Task: estimate the r2SCAN+rVV10 result for a surface Cu atom (bonded to O, and to Cl of the adsorbate; 0.7 Å below the adsorbate-free surface's top heavy atom; one of 3 alike) beside the adsorbed product of the step HfCl4 → HfCl3* + Cl* on bare (111) face of Cu2O (adsorbed at a surface density of 0.81 × 10¹⁴ per cm²) (remark: another termination may be more stable; the surface is metastable, as it has a lower form; the product may have lower forms).
Answer: internuclear distance of the copper-oxygen bond 1.85 Å and Cu–Cl(ads) bond length 2.07 Å